Task: estimate the r2SCAN result for Cs$_{2}$KTmF$_{6}$ [Fm-3m].
Answer: nearest-neighbour bond length d(Tm–F) 2.12 Å, nearest-neighbour bond length d(K–F) 2.56 Å and nearest-neighbour bond length d(Cs–F) 3.32 Å

Task: estimate the r2SCAN+U result for NaPuMo2O8 [I-4].
Answer: nearest-neighbour bond length d(Mo–O) 1.78 Å, nearest-neighbour bond length d(Pu–O) 2.44 Å and nearest-neighbour bond length d(Na–O) 2.49 Å

Q: What does r2SCAN+rVV10 give for Pb2HgSnBr8 [P2/m]?
A: The nearest-neighbour bond length d(Hg–Br) is 2.81 Å, the nearest-neighbour bond length d(Sn–Br) is 2.95 Å and the nearest-neighbour bond length d(Pb–Br) is 3.00 Å.

Q: What does r2SCAN+rVV10 give for Fr6BaCl8 [Fm-3m]?
A: The nearest-neighbour bond length d(Ba–Cl) is 3.06 Å and the nearest-neighbour bond length d(Fr–Cl) is 3.52 Å.

Task: estimate the r2SCAN result for Ti$_{6}$In$_{2}$H [Fm-3m].
Answer: nearest-neighbour bond length d(Ti–H) 2.08 Å and nearest-neighbour bond length d(Ti–In) 2.95 Å

Q: What does r2SCAN give for SrMgAuGe$_{2}$ [I-4m2]?
A: The minimum Ge–Ge interatomic distance is 2.49 Å, the nearest-neighbour bond length d(Au–Ge) is 2.70 Å, the nearest-neighbour bond length d(Mg–Ge) is 2.70 Å and the nearest-neighbour bond length d(Sr–Ge) is 3.34 Å.

Q: What does r2SCAN+rVV10 give for Rb$_{2}$Ca$_{2}$BiAs [P4mm]?
A: The nearest-neighbour bond length d(Ca–As) is 2.98 Å, the nearest-neighbour bond length d(Ca–Bi) is 3.18 Å, the nearest-neighbour bond length d(Rb–Bi) is 3.60 Å and the nearest-neighbour bond length d(Rb–As) is 3.65 Å.

Task: estimate the r2SCAN result for Ca3CdF8 [Pm-3m].
Answer: nearest-neighbour bond length d(Ca–F) 2.35 Å and nearest-neighbour bond length d(Cd–F) 2.35 Å

Task: estimate the r2SCAN result for LaTiNbGe$_{2}$ [I-4m2].
Answer: minimum Ge–Ge interatomic distance 2.67 Å, nearest-neighbour bond length d(Nb–Ge) 2.68 Å, nearest-neighbour bond length d(Ti–Ge) 2.68 Å and nearest-neighbour bond length d(La–Ge) 3.21 Å

Task: estimate the r2SCAN+rVV10 result for Cs2In2Bi2O [C2/m].
Answer: nearest-neighbour bond length d(In–O) 2.10 Å, nearest-neighbour bond length d(In–Bi) 2.96 Å and nearest-neighbour bond length d(Cs–O) 3.26 Å

Q: What does r2SCAN+rVV10 give for C$_{32}$H$_{36}$AsClNO$_{4}$Rh [P1]?
A: The nearest-neighbour bond length d(N–H) is 1.02 Å, the nearest-neighbour bond length d(H–C) is 1.08 Å, the nearest-neighbour bond length d(C–O) is 1.21 Å, the minimum C–C interatomic distance is 1.39 Å, the nearest-neighbour bond length d(C–As) is 1.94 Å and the nearest-neighbour bond length d(Rh–C) is 2.11 Å.

Task: estimate the r2SCAN result for Ba$_{2}$Zn$_{3}$Ga$_{5}$ [Ibam].
Answer: nearest-neighbour bond length d(Zn–Ga) 2.63 Å, minimum Ga–Ga interatomic distance 2.64 Å and nearest-neighbour bond length d(Ba–Ga) 3.43 Å

Task: estimate the r2SCAN result for HfVAl$_{2}$ [P4/mmm].
Answer: minimum Al–Al interatomic distance 2.85 Å and nearest-neighbour bond length d(Hf–V) 2.85 Å

Q: What does r2SCAN give for Rb$_{2}$BiPuO$_{6}$ [Fm-3m]?
A: The nearest-neighbour bond length d(Pu–O) is 2.02 Å, the nearest-neighbour bond length d(Bi–O) is 2.33 Å and the nearest-neighbour bond length d(Rb–O) is 3.07 Å.

Q: What does r2SCAN+rVV10 give for CsRb$_{3}$Br$_{4}$ [Cmmm]?
A: The nearest-neighbour bond length d(Rb–Br) is 3.40 Å and the nearest-neighbour bond length d(Cs–Br) is 3.55 Å.

Task: estimate the r2SCAN result for SrCaAg [C2/m].
Answer: nearest-neighbour bond length d(Ca–Ag) 3.17 Å and nearest-neighbour bond length d(Sr–Ag) 3.40 Å

Task: estimate the r2SCAN+U result for Sr$_{2}$FeZrO$_{6}$ [Fm-3m].
Answer: nearest-neighbour bond length d(Fe–O) 1.93 Å, nearest-neighbour bond length d(Zr–O) 2.06 Å and nearest-neighbour bond length d(Sr–O) 2.82 Å

Q: What does r2SCAN give for Na$_{2}$SiN$_{2}$ [Pbcn]?
A: The nearest-neighbour bond length d(Si–N) is 1.76 Å and the nearest-neighbour bond length d(Na–N) is 2.38 Å.

Q: What does r2SCAN give for Sc$_{2}$Mg$_{3}$Pt$_{4}$ [C2/m]?
A: The minimum Mg–Mg interatomic distance is 2.72 Å, the nearest-neighbour bond length d(Mg–Pt) is 2.74 Å and the nearest-neighbour bond length d(Sc–Pt) is 2.74 Å.

Task: estimate the r2SCAN result for LaMg3Pt2 [Immm].
Answer: nearest-neighbour bond length d(Mg–Pt) 2.68 Å and nearest-neighbour bond length d(La–Pt) 3.10 Å

Q: What does r2SCAN give for K$_{2}$Be$_{2}$F$_{7}$ [C2/m]?
A: The nearest-neighbour bond length d(Be–F) is 1.50 Å and the nearest-neighbour bond length d(K–F) is 2.65 Å.

Q: What does r2SCAN give for CaTiOsO$_{6}$ [C2]?
A: The nearest-neighbour bond length d(Os–O) is 1.86 Å, the nearest-neighbour bond length d(Ti–O) is 1.88 Å and the nearest-neighbour bond length d(Ca–O) is 2.34 Å.

Q: What does r2SCAN give for Sc$_{4}$Pd$_{2}$AgAu [R-3m]?
A: The nearest-neighbour bond length d(Sc–Pd) is 2.86 Å, the nearest-neighbour bond length d(Sc–Au) is 2.88 Å and the nearest-neighbour bond length d(Sc–Ag) is 2.91 Å.

Task: estimate the r2SCAN result for RaTa$_{6}$O$_{16}$ [Amm2].
Answer: nearest-neighbour bond length d(Ta–O) 1.88 Å and nearest-neighbour bond length d(Ra–O) 2.74 Å

Q: What does r2SCAN give for ScRuCuZn [Pmmm]?
A: The nearest-neighbour bond length d(Cu–Zn) is 2.64 Å and the nearest-neighbour bond length d(Sc–Ru) is 2.64 Å.

Task: estimate the r2SCAN+rVV10 result for Ba$_{3}$Pt [Cmmm].
Answer: nearest-neighbour bond length d(Ba–Pt) 3.07 Å

Task: estimate the r2SCAN+rVV10 result for Ag$_{2}$PtI$_{6}$ [P-31m].
Answer: nearest-neighbour bond length d(Pt–I) 2.70 Å and nearest-neighbour bond length d(Ag–I) 3.00 Å

Task: estimate the r2SCAN result for SrMnHf$_{2}$N$_{4}$ [Cmcm].
Answer: nearest-neighbour bond length d(Mn–N) 1.95 Å, nearest-neighbour bond length d(Hf–N) 2.10 Å and nearest-neighbour bond length d(Sr–N) 2.55 Å

Task: estimate the r2SCAN result for V2PtGa [P4/mmm].
Answer: nearest-neighbour bond length d(Pt–Ga) 2.63 Å and minimum V–V interatomic distance 2.63 Å

Q: What does r2SCAN give for Bi$_{2}$ClF$_{5}$ [Immm]?
A: The nearest-neighbour bond length d(Bi–F) is 2.19 Å and the nearest-neighbour bond length d(Bi–Cl) is 3.06 Å.

Task: estimate the r2SCAN result for ZrRh$_{5}$Al$_{4}$ [P4/mmm].
Answer: nearest-neighbour bond length d(Rh–Al) 2.55 Å and nearest-neighbour bond length d(Zr–Rh) 2.88 Å

Q: What does r2SCAN give for ScTiIrCu [F-43m]?
A: The nearest-neighbour bond length d(Sc–Cu) is 2.73 Å, the nearest-neighbour bond length d(Sc–Ir) is 2.73 Å and the nearest-neighbour bond length d(Ti–Ir) is 2.73 Å.